{"compound": "hydroxylated (001) face of monoclinic-phase HfO2 bearing 7.6 bridging OH groups per square nanometer", "system": "surface Hf atom (bonded to 6 O, and to Cl of the adsorbate; 1.1 Å below the adsorbate-free surface's top heavy atom; Hf-O 1.96 to 2.26 Å, Hf-adsorbate Cl 2.83 Å) beside intact adsorbed SiCl4, θ = 0.95 nm⁻²", "method": "HSE06 ΔSCF on r2SCAN+rVV10 geometries", "remark": "its lab check passed, but had no case like this; its calibration, in a metal, may not carry over; less sure for a transition metal in a compound", "Hf 4f7/2 core ionization energy (relative to the vacuum level of the surface with no adsorbate, calibrated using one experimental peak) [eV]": 21.40}